Computed values

compound; symmetry; theory; electron mass (along a) [m_e]; electron mass (along b) [m_e]
C12H8CuN4O2; P21; r²SCAN+rVV10; 2.5; 12